Q: What does RPBE//rev-vdW-DF2 give for the reaction Ir(MeCp)(cod)* → Ir(MeCp)* + cod* on Ir(111) precovered with 7.4 O per nm² (1.61 nm² cell, cod: 1,5-cyclooctadiene) (remark: DFT didn't follow the whole path)?
A: The transition-state energy relative to the gas-phase reactant is 2.27 eV.

Q: What does rev-vdW-DF2 give for the surface reaction HCHO(ads) → HCO(ads) + H(ads) on Rh(111) precovered with 1.9 ethylcyclopentadienyl groups per nm² (supercell area of 1.57 nm²) (remark: this method missed its lab check on clean surfaces' barriers; any barrier to entering the layer is left out)?
A: The transition-state energy relative to the gas-phase reactant is -0.92 eV.

Q: What does optB88-vdW//rev-vdW-DF2 give for the reaction SiH3N(CH3)2* → SiH2N(CH3)2* + H* on Si-terminated PtSi(011) (axes b < a < c) precovered with 3.8 CH3 per nm² (1.58 nm² cell) (remark: the same calculation in rev-vdW-DF2 missed its lab check on clean surfaces' barriers; any barrier to entering the layer is left out)?
A: The transition-state energy relative to the gas-phase reactant is -0.62 eV.

Task: estimate the rev-vdW-DF2 result for the surface reaction CH3CH2OH_ads → CH3CH2O_ads + H_ads on Mo(110) with 5.3 × 10¹⁴ cm⁻² of preadsorbed I (supercell area of 1.12 nm²) (remark: this method missed its lab check on clean surfaces' barriers; the layer rearranges into a higher form than its reference, and a lower one may exist; any barrier to entering the layer is left out).
Answer: transition-state energy relative to the gas-phase reactant -0.32 eV